bare W(110), reaction WCl5 → WCl4* + Cl* at a full inhibitor layer of aniline (bound by aniline → C6H6N* + ½ H2; 2.0 per nm²), less one molecule per cell,, 1.48 nm² cell by r²SCAN+rVV10 (remark: not checked against measurements) => transition-state energy relative to the separated reactants -6.32 eV, activation barrier relative to the adsorbed state 0.25 eV, E(adsorbed products) − E(separated reactants) -6.71 eV
electron-induced loss of a singly charged oxygen cation from gas-phase FeOF2 leaving neutral FeF2 and 2 free electrons by B2GP-PLYP-D3(BJ)//ωB97X-D3(BJ) (remark: not checked against measurements; the double hybrid and the other functionals disagree; spin-contaminated; an electronic state is unsure) => thermodynamic threshold (T = 0 K) 14.52 eV
aqueous-phase reaction of HF with SiH2(SiH3)-SiH3 (Si cluster model) that breaks the Si-Si bond, extra explicit H2O: 3, etchant: 1 mol/L, pathway: direct, no adduct by ωB97M-V/SMD//B3LYP-D4 (remark: this method missed its lab check; the change with temperature is unreliable) => maximum Gibbs energy rise from the reactants or any minimum to a later transition state at 80 °C 111.8 kJ/mol, log10 k (Eyring, per bond, k in s⁻¹, 80 °C, 1 M etchant) -3.7
aqueous half-reaction [MoCl(OH)3(H2O)2] + e⁻ ⇌ [MoCl(OH)3(H2O)2]⁻ by PBE0-D3(BJ)/SMD//B3LYP-D4 with no outer waters and a literature proton hydration energy (remark: the same calculation in ωB97M-V/SMD missed its lab check; the method's mean absolute error on like measurements is 0.38 V; a structure keeps a stray imaginary mode) => E°_red (vs. SHE) -1.02 V
monoclinic CuAl [C2/m], no deviation from stoichiometry, 125° between the a and c axes by PBEsol + transition-state theory with r²SCAN vibrations (remark: the same calculation in r2SCAN missed its lab check on diffusion in compounds; leaves out a mechanism that could be faster; a lower path may exist) => local Arrhenius slope −kB ∂ln D/∂(1/T) at 300 °C for net-transport, non-tracer D of Cu along c 1.69 eV, log10 of the mass-transport (non-tracer) diffusion coefficient of Cu along the c axis in cm²/s at 100 °C -24.3, log10 of the mass-transport (non-tracer) diffusion coefficient of Cu along the c axis in cm²/s at 300 °C -16.3, log10 of the mass-transport (non-tracer) diffusion coefficient of Cu along the c axis in cm²/s at 400 °C -14.1
formation of CH3CH2CH* and an adsorbed hydrogen atom from CH3CH2CH2* on silicon-terminated C49-type TiSi2(021) (Miller indices for a < c < b) by r²SCAN+rVV10//rev-vdW-DF2 (remark: the same calculation in rev-vdW-DF2 missed its lab check) => forward barrier Ea,fwd, referenced to the adsorbed reactant 1.01 eV
F_O in amorphous In-Ga-Zn-O (In:Ga:Zn = 1:1:2), at an O site with original Zn–O bonds of 1.97 and 2.07 Å and In–O bonds of 2.13 and 2.29 Å, EF at the CBM, referenced to ½F2 and ½O2 by HISS (remark: a learned potential made the glass; not checked against measurements; one site in one model; the ion has left its site, so it's more like an interstitial near a neutral vacancy; includes a lasting rearrangement of the glass) => formation energy of the defect in the -1 charge state 0.20 eV
alpha-Al2O3 [R-3c], C migration by the vacancy mechanism, path: the lowest for long-range travel, on O's site, paired with a vacancy of O, charge 0 by r2SCAN (remark: not checked against measurements) => migration energy 2.95 eV
cubic CoSi [P213], (201) surface plane, outer planes as cut: Co/Co/Si/Si at depths of 0.0/0.2/0.3/0.6 Å by r²SCAN+rVV10//rev-vdW-DF2 (remark: not checked against measurements) => surface energy σ 2.87 J/m²
gaseous Zn(NHMe)⁺, singlet, cation of: (methylamido)zinc by ωB97M-V//ωB97X-D3(BJ) (remark: a ground state's spin is unsure; the ion is at best metastable) => singlet-to-triplet electronic energy change 0.09 eV
a-In–Ga–Zn–O with cation ratio In:Ga:Zn = 4:2:3, O atom (neighbours Zn at 2.04 Å (which has 4 O), In at 2.17 Å (5 O), In at 2.24 Å (5 O), In at 2.26 Å (5 O); 2.33 Å from the defect) at interstitial H (charge 0; as H on metal; nearest metals In at 2.0 Å, In at 2.2 Å, Ga at 2.3 Å, In at 2.5 Å and In at 3.3 Å) by HSE06 on r²SCAN geometries (remark: a learned potential made the glass; this form is never the stable one in HSE06) => isotropic component of the ¹⁷O hyperfine tensor -30.5 MHz, ¹⁷O hyperfine principal value (smallest in magnitude) -12.5 MHz, ¹⁷O hyperfine coupling Ayy (intermediate-magnitude principal value) -12.7 MHz, ¹⁷O hyperfine tensor eigenvalue of greatest magnitude -66.3 MHz
molecular O2 interstitial defect in a-InGaZnO4 cooled at a rate of 3 K ps⁻¹, void-adjacent site where it sits as triplet O2 in charge state 0, neither O bonded to a metal by HSE06 (remark: a learned potential made the glass; not checked against measurements, and a related check on crystals missed; one site in one model) => correlation energy U 0.30 eV
cyclo[CH2CH2CH2CH2CH2CH2] adsorbed on Si-terminated tetragonal MoSi2(112) by rev-vdW-DF2 (remark: this method missed its lab check on binding energies) => harmonic free energy of adsorption at 10 Pa and 200 °C 0.66 eV, harmonic free energy of adsorption at 10 Pa and 300 °C 0.88 eV, harmonic free energy of adsorption at 10 Pa and 400 °C 1.10 eV
a-In–Ga–Zn–O with cation ratio In:Ga:Zn = 1:4:1, O atom (bonded to 1 In and 2 Ga; 3.00 Å from the defect) at interstitial H (charge +1; as a hydroxyl; nearest metals Ga at 2.5 Å, Ga at 2.5 Å, Ga at 2.7 Å, Ga at 2.7 Å and Ga at 2.8 Å) by r2SCAN (remark: not checked against measurements; a learned potential made the glass; without the cell's charged background, about 0.2 eV higher per unit of positive charge; with the core hole its sign may differ) => O 1s binding energy shift in the initial-state approximation, relative to the O mean in the pristine film -0.06 eV, initial-state contribution to the O 1s binding energy shift, referenced to the same atom with no defect present 0.17 eV
Pbca Hf0.5Zr0.5O2 doped with 3.12% Ge on the cation sublattice plus 3.12% uncompensated vacancies on the O sublattice, zero stress, one Zr16Hf15GeO62 special quasirandom structure (SQS) by r2SCAN (remark: not checked against measurements) => E − E_Pca2_1 -0.6 meV per formula unit
CH2OH(ads) → HCHO(ads) + H(ads) on the Mo(321) surface by RPBE//rev-vdW-DF2 => forward barrier Ea,fwd, referenced to the adsorbed reactant 0.66 eV